Simulation summary

Compound  Symmetry  System  Theory  Remark  300 K lattice-scattering resistivity in the basal plane [uOhm cm]  ρ_c (phonon-limited, 300 K) [uOhm cm]  Electron-phonon coupling constant λ  Electronic mean free path ℓ at room temperature [nm]
TaIr3  P6_3/mmc  keeping the TaNi3 lattice  r2SCAN meta-GGA  -  4.399  3.319  0.153  33.18
ScMg3  P6_3/mmc  -  r2SCAN meta-GGA  -  19.78  20.90  0.308  6.750
Zr3C  R-3c  -  r2SCAN meta-GGA  -  116.2  85.99  0.698  2.066
Ta2WV2C5  P3m1  -  DFT (PBEsol)  doubtful  56.59  304.4  1.387  1.406